{"compound": "an O vacancy with added 2 H near the interface of amorphous Al2O3 on amorphous InGa3Zn2O8", "system": "1.1 Å into the amorphous InGa3Zn2O8 from interface 1", "method": "TASK", "remark": "one site in one model; one charge is only metastable; includes a wider rearrangement of the stack; the same calculation in HSE06 missed its lab check", "+2/+1 CTL referenced to the VBM of amorphous InGa₃Zn₂O₈ [eV]": 4.39}
{"compound": "H_i point defect near the interface of a-HfO₂ on a-InGa₃Zn₂O₈", "system": "depth of 0.9 Å in amorphous InGa₃Zn₂O₈ from interface 1, 1 O neighbor(s) in charge state +1, 1 O neighbor(s) in charge state -1", "method": "HSE", "remark": "one site in one model; a metastable level; the glass itself may hold the carrier; includes a wider rearrangement of the stack; the H stays a proton, with its electrons on the stack's own atoms; this method missed its lab check", "0/-1 CTL referenced to the VBM of amorphous InGa₃Zn₂O₈ [eV]": 2.80, "thermodynamic transition level (0/-1), energy below the conduction band minimum of amorphous InGa₃Zn₂O₈ [eV]": 0.06, "0/-1 CTL referenced to the VBM of amorphous HfO₂ [eV]": 2.26, "thermodynamic transition level (0/-1), energy below the conduction band minimum of amorphous HfO₂ [eV]": 3.29}